{"formula": "Ti_W substitutional defect at the (114) symmetric [1-10]-tilt grain boundary in C11b WSi2", "case": "solute on the W site 2.5 Å away from the interface plane, boundary area of 0.82 nm² per solute atom", "xc": "r²SCAN", "remark": "not checked against measurements", "solute binding energy relative to a substitutional site in bulk WSi2, negative if bound [eV]": -0.14}
{"formula": "C substituting for Si at the coincidence interface of tetragonal WSi2(110) with N-terminated TiN(111)", "case": "one solute atom per 0.71 nm², matched at 4:9 surface cells, rotated by 0.2°, TiN strained by 1.2% and 0.4%", "xc": "RPBE", "remark": "not checked against measurements; an idealized interface, with no sites tried inside the TiN", "min E_seg vs. substitutional solute in bulk WSi2 (E_seg < 0: segregation favored) [eV]": -2.79}